DFT results

Calculations on a (001)-oriented surface of titanium iridium silicide TiIrSi₂ (P2₁/m) (film thickness 6.0 Å) with r²SCAN+rVV10 yield a calculated E_gap of 0.00 eV.